DFT results

compound; symmetry; system; functional; electron effective mass m* [m₀]
SrZnGe2O6; R-3; -; mTASK; 0.44
Sc2AlBN4; Pm; on the lattice of Ga2AlBN4; DFT-PBEsol; 0.54
CaPS3; R-3; -; rev-vdW-DF2; 0.94
Cu2CdSiSe2Te2; C2; -2% uniaxial strain along [001]; DFT-r2SCAN; 0.10